Calculated properties

Zr2PdPtSn2 (space group P-4m2) (temperature: 300) was studied in DFT (r2SCAN), where its max. principal κ_L (300 K, BTE, r2SCAN) equals 13.04 W m-1 K-1, its average LTC at room temperature excluding isotope scattering, from r2SCAN Boltzmann transport calculations equals 13.31 W m-1 K-1, its τ_4ph⁻¹/τ_tot⁻¹ for heat-carrying modes (r2SCAN-BTE, T = 300 K) equals 4.5 %, its κ-weighted median phonon MFP (r2SCAN, BTE, 300 K) equals 68.1 nm, its κ_L along a at room temperature (BTE, r2SCAN) equals 13.04 W m-1 K-1 and its b-axis κ_l at room temperature obtained by solving the BTE with the r²SCAN functional equals 13.04 W m-1 K-1. Within r2SCAN, from the optical spectrum, MgTaN2 (space group R-3m) is found to have a free-carrier plasma energy of 5.63 eV.